DFT results

1. hydroxylated (-111) surface of monoclinic ZrO2 with 4.5 bridging OH groups per nm², band of the antisymmetric C-H stretch of CH3 bonded to Si (6 modes per cell) at the reacting site after the step O-H* + SiMe3(NMe2) → O-SiMe3* + HNMe2, 1.3 nm² per periodic cell: r2SCAN+rVV10 (remark: such values missed their lab check in r2SCAN+rVV10; the product may have lower forms) harmonic wave number of the lowest-energy mode in the band 3075 1/cm, ν̃_harm of the band's highest-wavenumber component 3104 1/cm
2. Ru (0001), bare, tetrakis(dimethylamido)hafnium adsorbed on a full inhibitor layer of butylamine (bound by BuNH2 → C4H10N* + ½ H2; 2.5 per nm²), in-plane cell area 1.57 nm²: rev-vdW-DF2//r2SCAN+rVV10 (remark: not checked against measurements) molecular adsorption energy (negative if bound) -0.83 eV
3. 4H-carborundum, Co interstitial defect, most stable configuration of each charge state: DFT-HSE06 (remark: not checked against measurements) thermodynamic transition level ε(+1/-1) relative to the valence band maximum at a hydrostatic volumetric strain of -1.5% 2.007 eV, thermodynamic transition level ε(+1/-1) relative to the valence band maximum at a hydrostatic volumetric strain of +1.5% 2.012 eV, CTL (+1/-1) referenced to the valence band edge, -2% in-plane biaxial strain on (001) 1.867 eV, CTL (+1/-1) referenced to the valence band edge, +2% in-plane biaxial strain on (001) 1.958 eV, defect level E(+1/-1) − Ev, uniaxially stressed along [100] to -1% strain 1.930 eV, defect level E(+1/-1) − Ev, uniaxially stressed along [100] to +1% strain 1.982 eV
4. intermediate in the aqueous cleavage of the Ga-N bond of [Ga(OH)3-NH2]⁻ (a cluster model of GaN in an alkali) by H2O2 (keeping its O-O bond), 3 further explicit waters, etchant at 1 mol/L, a path on which the metal first binds the new group; at this point: with the bond whole and a new group other than water on the metal: B3LYP-D4/C-PCM internuclear distance of the scissile Ga–N bond to the leaving group 2.123 Å
5. c-Ge (Fd-3m) at a substitutional Bi doping level of 6.8×10²⁰ cm⁻³ (atomic fraction 1.56%), neutral dopants in a periodic supercell, undoped r2SCAN lattice parameters, without SOC, CBM taken at L: LAK on r2SCAN geometries (remark: not checked against measurements) energy separation of the Γ valley from the lowest conduction band minimum in the undoped crystal 0.032 eV, dopant-induced change in the offset of the zone-center conduction valley from the band edge 0.012 eV, energy of the Δ valley (0.81 of the way from Γ to X) above the conduction band minimum in the undoped host 0.301 eV, change in E_valley − Ec on doping for the conduction valley at k = 0.81 ΓX -0.002 eV
6. Q³ α-cristobalite SiO2(101) surface (4.9 SiOH nm⁻²), band of the Si-O stretch of OH bonded to Si (mixed with the motion of the slab's own bonds; the higher in wavenumber of 2 such; one mode per cell) at the reacting site after the step O-SiH3* + H2O → O-SiH2(OH)* + H2 (earlier: SiH3(NiPr2) binds at O-H and loses NiPr2 as HNiPr2), 1.6 nm² per periodic cell: rev-vdW-DF2 (remark: such values missed their lab check in r2SCAN+rVV10; the product may have lower forms) harmonic vibrational frequency 924 1/cm
7. Si(100)-(2×1) with two H per dimer, one on each dimer atom, (benzene)(1,3-cyclohexadiene)ruthenium adsorbed, in-plane cell area 1.18 nm²: r2SCAN+rVV10 minimum distance between hydrogen atoms of the molecule and surface hydrogen atoms 2.21 Å
8. reduced-density amorphous InGaZnO4 (ρ = 4.75 g cm⁻³), O atom (bonded to 1 In, 1 Ga and 1 Zn; 2.80 Å from the defect) at interstitial H (charge -1; as a hydroxyl; nearest metals Zn at 2.5 Å, Zn at 2.5 Å, Zn at 3.2 Å, Ga at 3.6 Å and In at 3.6 Å): DFT-r2SCAN (remark: such values missed their lab check; a learned potential made the glass; metals trap two of the electrons, and in HSE06 such forms are almost never as stable as charge +1) ¹⁷O quadrupolar coupling constant C_Q 3.79 MHz, quadrupolar asymmetry 0.17
9. zinc blende gallium monoarsenide [F-43m], H interstitial defect adjacent to an As vacancy defect, most stable configuration of each charge state: DFT-r2SCAN relaxation volume at charge +2, Fermi level at the top of the valence band 12.1 Å^3, relaxation volume in charge state +2 with the Fermi level at the conduction band minimum 47.6 Å^3, rate of change of the formation energy with equibiaxial tensile strain in (001), charge +2, Fermi level at the top of the valence band -63 meV/%, dE_f/dε for uniaxial stress ∥ [110] (ε > 0 in tension, q = +2, EF = E_VBM, min. over orientations) -35 meV/%, maximum strain derivative of the defect formation energy over orientations, uniaxial tension along [110], charge state +2, Fermi level at the VBM -26 meV/%
10. a-In–Ga–Zn–O with cation ratio In:Ga:Zn = 1:1:4, hydroxyl's H at interstitial H (charge +1): DFT-r2SCAN (remark: such values missed their lab check, which had only other elements; a learned potential made the glass; some sites include a lasting rearrangement of the glass) size of the quadrupole coupling C_Q of ²H (mean over the 3 sites where its O is bonded to 3 Zn) 0.219 MHz
11. non-crystalline Al2O3 layer over a non-crystalline SiO2 underlayer, Al atom (bonded to 4 O at 1.69 to 1.81 Å; 0.2 Å into the amorphous Al2O3 from the interface) in a stack: r2SCAN ΔSCF on HSE06 geometries (remark: atoms' shifts narrowly missed their lab check; one small model of the interface; the frozen core made Al's shifts 12% off in test molecules) Al 2p chemical shift from the average binding energy in the bulk-like region of the amorphous Al2O3 0.23 eV
12. Cu (111), bare, RuO4 adsorbed on a full inhibitor layer of benzotriazole (bound by benzotriazole → C6H4N3* + ½ H2; 4.7 per nm²), in-plane cell area 1.48 nm²: transition-state theory on optB88-vdW//r2SCAN+rVV10 (remark: not checked against measurements; it binds more strongly between the inhibitors; the adsorbed precursor is ionized, so this holds only at about one per cell; with estimated vibrations) Arrhenius parameter Ea of molecular desorption at 250 °C 0.65 eV, log10 of the rate coefficient for molecular desorption in s⁻¹ at 150 °C 7.7, log10 of the rate coefficient for molecular desorption in s⁻¹ at 250 °C 9.2, log10 of the rate coefficient for molecular desorption in s⁻¹ at 350 °C 10.2
13. CO adsorbed on Si0.5Ge0.5(100)-(2×1), with one H on each dimer atom, coverage 0.82 per nm², reacted: its C on 1 Ge and 1 Si, inserted into a surface bond, and in the surface 1 Ge-Si bond opened: RPBE-D3//r2SCAN+rVV10 (remark: not checked against measurements; one random arrangement of the alloy; other products may be lower) adsorption energy with surface reaction, referenced to the gas-phase molecule (exothermic negative) -0.14 eV
14. gaseous La(OMe)2, name: dimethoxolanthanum: binary-encounter-Bethe (BEB) theory on Hartree-Fock orbitals with an ωB97M-V threshold (remark: not checked against measurements; Hartree-Fock's electronic state may differ from DFT's) electron-impact total ionization cross section (TICS) at 50 eV 14.4 Å², electron-impact total ionization cross section (TICS) at 70 eV 15.0 Å², electron-impact total ionization cross section (TICS) at 100 eV 14.5 Å², electron-impact total ionization cross section (TICS) at 200 eV 11.5 Å², electron-impact total ionization cross section (TICS) at 500 eV 6.76 Å², electron-impact total ionization cross section (TICS) at 1000 eV 4.11 Å²
15. polar Pca21 ZrO2 containing 6.25 Sr atoms per 100 cation sites and 3.12 compensating vacancies per 100 O sites (dopants successively filling adjacent cation sheets normal to [001]), Zr30Sr2O62 cell at zero stress, coherent polarization reversal along the Pbcm pathway, O ions moving across the cation planes: r2SCAN+rVV10 mean anion displacement between the two polarization states, relative to the cations 0.670 Å, effective charge of an anion over its travel -1.99 e
16. the reaction Ir(CH2CHCH2)(CO)3* → Ir(CO)3* + CH2CHCH2* on Ir(111): rev-vdW-DF2 (remark: this method missed its lab check; it probably has a faster way to split) apparent activation energy relative to the gas-phase reactant -3.34 eV
17. amorphous silicon nitride with 20 at.% incorporated H (SiN:H, simulated as Si44N62H26), one H2 molecule, at one cell's limiting aperture, a ring window of 8 Si and 8 N atoms, centered 1.86 Å from the closest atom of the undeformed glass, nearest contact H–N 1.91 Å: PBE0-D3(BJ) on r2SCAN+rVV10 geometries (remark: not checked against measurements; the glass is a bond-switching model) energy barrier for permeation from the gas phase to the highest saddle point on the most favourable path through the glass 0.79 eV, overall diffusion barrier along the optimal minimum-energy path (MEP) through the glass, referenced to the lowest-energy site 0.84 eV
18. isolated system of one neutral scandium atom and one neutral tellurium atom, head-on impact, CM-frame energies, lowest electronic state obtained: scalar-relativistic ωB97M-V (remark: not checked against measurements) distance of closest approach at 1000 eV 0.609 Å, distance of closest approach at 3000 eV 0.4201 Å
19. the reaction Rh(acac)(cod)* → Rh(cyclo[CCH2CH2CHCHCH2CH2CH])(acac)* + H* on Rh(211), acac: acetylacetonate, cod: 1,5-cyclooctadiene: rev-vdW-DF2 C-H bond length in the transition state (breaking bond) 1.44 Å, transition-state imaginary-mode wavenumber with immobile slab atoms, sign dropped 713 1/cm, net QTAIM charge on the adsorbate in the transition state -0.26 e, zero-point energy contribution to the forward activation barrier -0.12 eV
20. gas-phase ion-pair formation e⁻ + BMe(OEt) → BMe⁺ + OEt⁻ + e⁻: B2GP-PLYP-D3(BJ)//ωB97X-D3(BJ) (remark: not checked against measurements) 0 K thermochemical threshold energy 11.76 eV
21. CH3CHCH2* ⟶ CH3CHCH* + H* at the Si-terminated (011) facet of PtSi (lattice constants b < a < c): harmonic transition-state theory on optB88-vdW//rev-vdW-DF2 (remark: the same calculation in rev-vdW-DF2 missed its lab check on barriers) log10 kf(200 °C) in s⁻¹ -3.6, log10 kf(300 °C) in s⁻¹ -0.7, log10 kf(400 °C) in s⁻¹ 1.4, log10 of the reverse rate coefficient in s⁻¹ per surface site at 300 °C, for unit coverages of the reacting species -1.1, reactive sticking coefficient at 300 °C (log10) -4.2
22. gaseous BMe(NMe2)2, name: bis(dimethylamino)(methyl)borane: binary-encounter-Bethe (BEB) theory on Hartree-Fock orbitals with an ωB97M-V threshold (remark: not checked against measurements) electron-impact total ionization cross section (TICS) at 50 eV 18.8 Å², electron-impact total ionization cross section (TICS) at 70 eV 20.1 Å², electron-impact total ionization cross section (TICS) at 100 eV 19.7 Å², electron-impact total ionization cross section (TICS) at 200 eV 15.7 Å², electron-impact total ionization cross section (TICS) at 500 eV 9.22 Å², electron-impact total ionization cross section (TICS) at 1000 eV 5.59 Å²
23. Hf0.5Zr0.5O2:Ce (Pca2₁, Ce on 6.25% of cation sites), (111) film, +3% biaxial strain, Hf15Zr15Ce2O64 SQS cell, single domain, axis 1 = long axis, axis 3 ∥ P (fluorite reference): DFT (LDA) (remark: not checked against measurements) e33 -1.69 C/m2, e31 -2.33 C/m2, e32 -1.97 C/m2, e15 -0.30 C/m2, e24 0.86 C/m2
24. solid Ga(C7H9N)Cl3 (C7H9N has SMILES Cc1cncc(C)c1), crystalline molecular solid, P-1 symmetry, primitive-cell Z = 2: rev-vdW-DF2 average Ga–Cl bond length 2.182 Å, average Ga–N bond length 1.984 Å, min. intermol. Cl-H dist. 2.81 Å, min. intermol. Cl-C dist. 3.40 Å, min. intermol. C-H dist. 2.86 Å, min. intermol. Ga-Cl dist. 4.16 Å